Calculated properties

Crystal  Space group  System  Method  Remark  Result  expt.
HfAuCuIn  F-43m  on the lattice of HfPdCuIn  MS1  -  density of states N(E) averaged over approximately EF ± 0.2 eV 0.304 states/eV per atom; Fermi-surface average of vF 7.594 10⁵ m/s  -
tetragonal CuSc4AlTe8  No. 111  constrained to the CuIn4AlTe8 lattice  DFT-PBEsol  without LO-TO splitting  highest optical phonon frequency at Γ 304 cm-1  -
SrMgCuSi2  I-4m2  -  PET-OMat-S (machine-learned potential)  -  elastic stiffness c44 53.00 GPa; VRH Poisson's ratio 0.210; speed of sound (longitudinal, polycrystalline) 5.676 km s⁻¹; vt (polycrystal) 3.439 km s⁻¹; ΘD (elastic) 418.2 K  -
hexagonal Hf4AsGeN2  No. 187  -  MACE-MPA-0 (machine-learned potential)  -  elastic stiffness c44 97.69 GPa; VRH Poisson's ratio 0.318; speed of sound (longitudinal, polycrystalline) 4.486 km s⁻¹; vt (polycrystal) 2.319 km s⁻¹; ΘD (elastic) 311.1 K  -
tetragonal BaMgPF  No. 129  -  DFT-r2SCAN  without LO-TO splitting  highest optical phonon frequency at Γ 375 cm-1  -
tetragonal B2NP  No. 115  uniaxially strained by +2% along [001]  HSE03  -  calculated lowest direct bandgap 1.228 eV  -
tetragonal Mn4Al4Si3Ge  No. 107  -  DFT-r2SCAN  -  atomic volume 14.2 Å³/atom  -
orthorhombic AsF3  No. 33  pressure: 1.5 GPa  PBEsol+D3  -  atomic volume 13.0 Å³/atom  -
hexagonal CuCN  No. 183  -  optB88-vdW  -  atomic volume 15.1 Å³/atom  -
trigonal CaMg2P2O8  No. 147  -  DFT-r2SCAN  -  density ρ 2.658 g cm⁻³; mean nearest-neighbour distance 1.654 Å; length of lattice vector a 5.152 Å; c 7.575 Å; ⟨dNN⟩ (Ca site, 6-fold coordination) 2.395 Å  -
tetragonal LaTi2InC  No. 123  -  PET-OMat-S (machine-learned potential)  -  atomic volume 19.9 Å³/atom  -
PtAg5  P4/mmm  -  PET-OMAD-S (machine-learned potential)  -  E_f 0.01 eV per atom  -
orthorhombic InGa2AlSb4  No. 38  -  DFT-PBEsol  -  bulk modulus 49 GPa  -
tetragonal CaZrGa  No. 129  -  DFT-r2SCAN  -  electrical resistivity at 300 K 54.5 μΩ·cm  -
monoclinic Ta2HfSnSe8  No. 12  -  MS1  -  density of states N(E) averaged over approximately EF ± 0.4 eV 0.330 states/eV per atom  -
orthorhombic MnAu5  No. 65  -  DFT-PBEsol  -  bulk modulus 163 GPa  -
zinc-blende AlN  -  pressure: 16 GPa  HSE06+BSE  -  refractive index n at 589 nm with electron-hole interaction 2.232  AlN (phase not stated) at ambient pressure: refractive index = 2.2 (single crystal, approximate, nearly constant over 400-600 nm)
rhombohedral Al7N2P5  No. 160  -  SevenNet-l3i5 (machine-learned potential)  without LO-TO splitting  highest optical phonon frequency at Γ 701 cm-1  -
monoclinic Ru3Ni2Al5  No. 10  -  DFT-r2SCAN  -  electrical resistivity at 300 K 6.0 μΩ·cm  -
monoclinic HfRuI2Br4  No. 12  -  r2SCAN+D3(BJ)  -  E_f -1.20 eV per atom  -
hexagonal BaCaOSe  No. 186  -  DFT-HSE06  -  ΘD (elastic) 237.0 K  -
CrIrTe  Cmcm  -  rVV10  -  atomic volume 20.8 Å³/atom  -
tetragonal HfZr2TiO8  No. 111  -  DFT-PBEsol  -  E_f -3.41 eV per atom  -
tetragonal ZrIr2Cu  No. 123  -  DFT-HSE06  -  elastic stiffness c13 187.4 GPa; elastic stiffness c33 339.9 GPa; elastic stiffness c44 122.6 GPa; VRH Poisson's ratio 0.301; speed of sound (longitudinal, polycrystalline) 5.022 km s⁻¹; vt (polycrystal) 2.681 km s⁻¹  -
monoclinic Y6CN2O3  No. 12  -  DFT-r2SCAN  -  density ρ 5.917 g cm⁻³; mean nearest-neighbour distance 2.425 Å; length of lattice vector a 5.982 Å; cell length b 10.36 Å; c 5.971 Å; conventional unit-cell parameter β 109.5 °  -
SrRuO3  I4/mcm  +1% biaxial strain in the (110) plane  PET-OMat-S (machine-learned potential)  without LO-TO splitting  highest optical phonon frequency at Γ 612 cm-1  -
Co2PdPt5  I4/mmm  +2.4% uniaxial strain along [001], other dimensions held  EAM (force field)  without LO-TO splitting  highest optical phonon frequency at Γ 220 cm-1  -
cubic NbNiGe  No. 216  -  DFT-r2SCAN  doubtful: two programs disagree under PBEsol  electrical resistivity at 300 K 102.0 μΩ·cm  -
orthorhombic Ba2HfZrAu4Ga4  No. 44  -  WC  doubtful: it includes the strain energy of another functional's geometry  E_f -0.65 eV per atom  -
tetragonal FeNi5Ga2  No. 139  -  DFT-PBEsol  -  VRH Poisson's ratio 0.328; speed of sound (longitudinal, polycrystalline) 5.780 km s⁻¹; vt (polycrystal) 2.922 km s⁻¹; ΘD (elastic) 436.5 K  -
Mo3In  P4/mmm  -  SOGGA  -  atomic volume 16.5 Å³/atom  -
tetragonal TaCu5Al4  No. 123  -  DFT-r2SCAN  without LO-TO splitting  highest optical phonon frequency at Γ 315 cm-1  -